Calculated properties

r²SCAN with independent particles and r²SCAN's gap, where absorption reaches 1 per μm run on Ag₂PdCl₆ in No. 162, gap: own, wavelength: 1100, thickness: 500 (remark: by direct transitions alone, 0.32 eV above the indirect gap) finished: photon energy at α = 1 × 10⁴ cm⁻¹ = 0.71 eV
r²SCAN with independent particles and HSE06's gap, where absorption reaches 1 per μm run on NaLi₂Zn₃P₃ in No. 160, gap: HSE06, wavelength: 589, thickness: 500 (remark: by direct transitions alone, 0.19 eV above the indirect gap) finished: photon energy at α = 1 × 10⁴ cm⁻¹ = 2.14 eV
PBE with independent particles and HSE06's gap, where absorption reaches 1 per μm run on monoclinic thulium sesquioxide, gap: HSE06, wavelength: 589, thickness: 500 (remark: by direct transitions alone, 0.27 eV above the indirect gap) finished: photon energy at α = 1 × 10⁴ cm⁻¹ = 6.13 eV
r²SCAN with independent particles and HSE06's gap, where absorption reaches 1 per μm run on dilanthanum triselenide in No. 164, gap: HSE06, wavelength: 589, thickness: 500 (remark: by direct transitions alone, 0.15 eV above the indirect gap) finished: photon energy at α = 1 × 10⁴ cm⁻¹ = 2.68 eV
r²SCAN with independent particles and HSE06's gap, where absorption reaches 1 per μm run on Rb₄CO₂(C₂O₄)₂ in No. 10, gap: HSE06, wavelength: 589, thickness: 500 (remark: by direct transitions alone, 1.48 eV above the indirect gap) finished: photon energy at α = 1 × 10⁴ cm⁻¹ = 6.14 eV
r²SCAN with independent particles and G0W0's gap, where absorption reaches 1 per μm run on SrAgTeF in No. 129, gap: G0W0, wavelength: 450, thickness: 500 finished: photon energy at α = 1 × 10⁴ cm⁻¹ = 2.61 eV
r²SCAN+rVV10 with independent particles and HSE06's gap, where absorption reaches 1 per μm run on chalcopyrite cadmium silicon diarsenide in No. 122, gap: HSE06, wavelength: 589, thickness: 500 finished: photon energy at α = 1 × 10⁴ cm⁻¹ = 1.77 eV
r²SCAN+rVV10 with independent particles and HSE06's gap, where absorption reaches 1 per μm run on KAcSn2O6 in I-42m, gap: HSE06, wavelength: 589, thickness: 500 (remark: by direct transitions alone, 0.63 eV above the indirect gap) finished: photon energy at α = 1 × 10⁴ cm⁻¹ = 3.82 eV
PBE with independent particles and HSE06's gap, where absorption reaches 1 per μm run on HoScS3 in R32, gap: HSE06, wavelength: 589, thickness: 500 (remark: by direct transitions alone, 0.28 eV above the indirect gap) finished: photon energy at α = 1 × 10⁴ cm⁻¹ = 3.15 eV
r²SCAN+D4 with independent particles and HSE06's gap, where absorption reaches 1 per μm run on LuSBr in No. 59, gap: HSE06, wavelength: 589, thickness: 500 finished: photon energy at α = 1 × 10⁴ cm⁻¹ = 4.49 eV
r²SCAN+rVV10 with independent particles and HSE06's gap, where absorption reaches 1 per μm run on Cu3Hg2S2Cl3 in C2/m, gap: HSE06, wavelength: 589, thickness: 500 finished: photon energy at α = 1 × 10⁴ cm⁻¹ = 1.99 eV
r²SCAN with independent particles and HSE06's gap, where absorption reaches 1 per μm run on SrPb₂TeO₆ in No. 148, gap: HSE06, wavelength: 589, thickness: 500 (remark: by direct transitions alone, 0.05 eV above the indirect gap) finished: photon energy at α = 1 × 10⁴ cm⁻¹ = 4.34 eV
r²SCAN+rVV10 with independent particles and HSE06's gap, where absorption reaches 1 per μm run on KCuHfSe₃ in No. 63, gap: HSE06, wavelength: 589, thickness: 500 (remark: by direct transitions alone, 0.08 eV above the indirect gap) finished: photon energy at α = 1 × 10⁴ cm⁻¹ = 1.19 eV
r²SCAN+rVV10 with independent particles and HSE06's gap, where absorption reaches 1 per μm run on AgBiSeCl₂ in No. 63, gap: HSE06, wavelength: 589, thickness: 500 finished: photon energy at α = 1 × 10⁴ cm⁻¹ = 2.67 eV
r²SCAN+U with independent particles and r²SCAN+U's gap, where absorption reaches 1 per μm run on CrWCl6 in P2/m, gap: own, wavelength: 589, thickness: 500 finished: photon energy at α = 1 × 10⁴ cm⁻¹ = 3.05 eV
r²SCAN+U with independent particles and HSE06's gap, where absorption reaches 1 per μm run on orthorhombic yttrium manganate, gap: HSE06, wavelength: 589, thickness: 500 (remark: 0.77 eV above the gap) finished: photon energy at α = 1 × 10⁴ cm⁻¹ = 2.68 eV
r²SCAN with independent particles and HSE06's gap, where absorption reaches 1 per μm run on Tl₂Cu₂SnS₄ in No. 72, gap: HSE06, wavelength: 589, thickness: 500 (remark: by direct transitions alone, 0.68 eV above the indirect gap) finished: photon energy at α = 1 × 10⁴ cm⁻¹ = 1.72 eV
r²SCAN with independent particles and HSE06's gap, where absorption reaches 1 per μm run on CaTa2O6 in Pmc21, gap: HSE06, wavelength: 589, thickness: 500 finished: photon energy at α = 1 × 10⁴ cm⁻¹ = 4.88 eV
r²SCAN with independent particles and HSE06's gap, where absorption reaches 1 per μm run on Na2Si2S5 in Cmcm, gap: HSE06, wavelength: 589, thickness: 500 (remark: by direct transitions alone, 0.20 eV above the indirect gap) finished: photon energy at α = 1 × 10⁴ cm⁻¹ = 4.77 eV
r²SCAN with independent particles and HSE06's gap, where absorption reaches 1 per μm run on cubic barium difluoride, gap: HSE06, wavelength: 220, thickness: 500 (remark: by direct transitions alone, 0.12 eV above the indirect gap) finished: photon energy at α = 1 × 10⁴ cm⁻¹ = 8.88 eV
r²SCAN with independent particles and HSE06's gap, where absorption reaches 1 per μm run on KSc₂InSe₄ in No. 10, gap: HSE06, wavelength: 589, thickness: 500 (remark: by direct transitions alone, 0.91 eV above the indirect gap) finished: photon energy at α = 1 × 10⁴ cm⁻¹ = 1.96 eV
PBE with independent particles and HSE06's gap, where absorption reaches 1 per μm run on Ra₃Dy₄O₉ in No. 155, gap: HSE06, wavelength: 589, thickness: 500 finished: photon energy at α = 1 × 10⁴ cm⁻¹ = 4.53 eV
r²SCAN+rVV10 with independent particles and HSE06's gap, where absorption reaches 1 per μm run on CsNaSnSe3 in Cmcm, gap: HSE06, wavelength: 589, thickness: 500 (remark: by direct transitions alone, 0.21 eV above the indirect gap) finished: photon energy at α = 1 × 10⁴ cm⁻¹ = 1.61 eV
r²SCAN with independent particles and HSE06's gap, where absorption reaches 1 per μm run on MgZrN₂ in No. 141, gap: HSE06, wavelength: 589, thickness: 500 finished: photon energy at α = 1 × 10⁴ cm⁻¹ = 2.62 eV
r²SCAN+rVV10 with independent particles and r²SCAN+rVV10's gap, where absorption reaches 1 per μm run on Bi₂CdS₄ in No. 12, gap: own, wavelength: 589, thickness: 500 (remark: by direct transitions alone, 0.35 eV above the indirect gap) finished: photon energy at α = 1 × 10⁴ cm⁻¹ = 1.97 eV
r²SCAN+rVV10 with independent particles and HSE06's gap, where absorption reaches 1 per μm run on LuWN₃ in No. 161, gap: HSE06, wavelength: 589, thickness: 500 (remark: by direct transitions alone, 0.11 eV above the indirect gap) finished: photon energy at α = 1 × 10⁴ cm⁻¹ = 2.62 eV
r²SCAN with independent particles and HSE06's gap, where absorption reaches 1 per μm run on CuNbO₃ in No. 12, gap: HSE06, wavelength: 589, thickness: 500 (remark: by direct transitions alone, 0.04 eV above the indirect gap) finished: photon energy at α = 1 × 10⁴ cm⁻¹ = 2.25 eV
r²SCAN+rVV10 with independent particles and HSE06's gap, where absorption reaches 1 per μm run on Cs₂Se₂ in No. 55, gap: HSE06, wavelength: 480, thickness: 500 (remark: by direct transitions alone, 0.40 eV above the indirect gap) finished: photon energy at α = 1 × 10⁴ cm⁻¹ = 2.66 eV
r²SCAN with independent particles and G0W0's gap, where absorption reaches 1 per μm run on cubic perovskite caesium calcium hydride, gap: G0W0, wavelength: 589, thickness: 500 finished: photon energy at α = 1 × 10⁴ cm⁻¹ = 5.90 eV
r²SCAN+rVV10 with independent particles and HSE06's gap, where absorption reaches 1 per μm run on As2O3 in Fdd2, gap: HSE06, wavelength: 589, thickness: 500 finished: photon energy at α = 1 × 10⁴ cm⁻¹ = 4.65 eV
r²SCAN with independent particles and HSE06's gap, where absorption reaches 1 per μm run on dimagnesium cobalt pentahydride in No. 107, gap: HSE06, wavelength: 589, thickness: 500 (remark: by direct transitions alone, 1.62 eV above the indirect gap) finished: photon energy at α = 1 × 10⁴ cm⁻¹ = 2.65 eV
r²SCAN with independent particles and HSE06's gap, where absorption reaches 1 per μm run on Ca2CoH5 in I4mm, gap: HSE06, wavelength: 589, thickness: 500 (remark: by direct transitions alone, 0.23 eV above the indirect gap) finished: photon energy at α = 1 × 10⁴ cm⁻¹ = 1.47 eV